{"formula": "CrTlF4", "sg": "C2/c", "xc": "r²SCAN+U", "n(Tl 6s) per atom summed over filled states": 1.8, "mean energy of the filled thallium 6s states measured from the valence band edge [eV]": -2.25, "n(Tl 6p) per atom summed over filled states": 0.5, "mean energy of the filled thallium 6p states measured from the valence band edge [eV]": -3.41, "n(Cr 3d) per atom summed over filled states": 3.9, "mean energy of the filled chromium 3d states measured from the valence band edge [eV]": -2.23}
{"formula": "TbTi2Ga4", "sg": "I4/mmm", "xc": "r²SCAN", "n(Ga 4p) per atom summed over filled states": 2.3, "barycentre of the filled part of the Ga 4p band referenced to the Fermi energy [eV]": -3.03}
{"formula": "Au2Pd3Hf", "sg": "Cmmm", "xc": "r²SCAN", "n(Hf 5d) per atom summed over filled states": 2.8, "barycentre of the filled part of the Hf 5d band referenced to the Fermi energy [eV]": -3.60, "n(Pd 4d) per atom summed over filled states": 9.3, "barycentre of the filled part of the Pd 4d band referenced to the Fermi energy [eV]": -3.10, "n(Au 5d) per atom summed over filled states": 9.6, "barycentre of the filled part of the Au 5d band referenced to the Fermi energy [eV]": -4.78}
{"formula": "Al2NbZr", "sg": "P4/mmm", "xc": "r²SCAN", "n(Zr 4d) per atom summed over filled states": 3.2, "barycentre of the filled part of the Zr 4d band referenced to the Fermi energy [eV]": -1.99, "n(Nb 4d) per atom summed over filled states": 4.4, "barycentre of the filled part of the Nb 4d band referenced to the Fermi energy [eV]": -1.90, "n(Al 3p) per atom summed over filled states": 2.2, "barycentre of the filled part of the Al 3p band referenced to the Fermi energy [eV]": -2.93}
{"formula": "Cs3YP2O8", "sg": "P2_1", "xc": "r²SCAN", "n(Cs 5p) per atom summed over filled states": 5.9, "mean energy of the filled cesium 5p states measured from the valence band edge [eV]": -6.54, "n(Y 4d) per atom summed over filled states": 1.2, "mean energy of the filled yttrium 4d states measured from the valence band edge [eV]": -3.27, "n(P 3p) per atom summed over filled states": 1.1, "mean energy of the filled phosphorus 3p states measured from the valence band edge [eV]": -4.47}
{"formula": "Ga2Zr2Sc", "sg": "P4/mbm", "xc": "r²SCAN", "n(Sc 3d) per atom summed over filled states": 1.7, "barycentre of the filled part of the Sc 3d band referenced to the Fermi energy [eV]": -1.20, "n(Zr 4d) per atom summed over filled states": 3.1, "barycentre of the filled part of the Zr 4d band referenced to the Fermi energy [eV]": -1.46, "n(Ga 4s) per atom summed over filled states": 1.1, "barycentre of the filled part of the Ga 4s band referenced to the Fermi energy [eV]": -6.57}
{"formula": "ordered ScSe0.5S0.5", "sg": "R-3m", "xc": "r²SCAN", "n(Sc 3d) per atom summed over filled states": 2.0, "barycentre of the filled part of the Sc 3d band referenced to the Fermi energy [eV]": -3.38, "n(Se 4p) per atom summed over filled states": 4.8, "barycentre of the filled part of the Se 4p band referenced to the Fermi energy [eV]": -4.83, "n(S 3p) per atom summed over filled states": 4.7, "barycentre of the filled part of the S 3p band referenced to the Fermi energy [eV]": -5.89}
{"formula": "ordered KTe0.5S1.5", "sg": "P2_1/c", "xc": "r²SCAN+rVV10", "n(K 3p) per atom summed over filled states": 6.0, "mean energy of the filled potassium 3p states measured from the valence band edge [eV]": -12.36, "n(Te 5s) per atom summed over filled states": 1.8, "mean energy of the filled tellurium 5s states measured from the valence band edge [eV]": -11.36, "n(Te 5p) per atom summed over filled states": 3.2, "n(S 3p) per atom summed over filled states": 4.9}